DFT results

PtSe₂ (platinum(IV) selenide), two-dimensional crystal, +3% in-plane biaxial strain by GGA-PBE => energy relative to the unstrained cell 19.37 meV/atom, mean in-plane stress, positive in tension 2.379 N/m
In₂AlP₃ in P3m1, No. 156, under biaxial strain of +1% in the (112̄0) plane by PET-OMat-S (machine-learned potential) => energy relative to the unstrained cell 2.011 meV/atom, mean in-plane stress, positive in tension 1.315 GPa